We ran SevenNet-0 (machine-learned potential) on In2PSb (P3m1, no. 156) (ε_biax = -3.6% in the (10-10) plane) and found that its volume is 30.4 Å³/atom.
When Si7C3 (Imm2, no. 44) (at 8 gigapascals) is calculated with PET-OMat-S (machine-learned potential), the volume is 13.6 Å³/atom.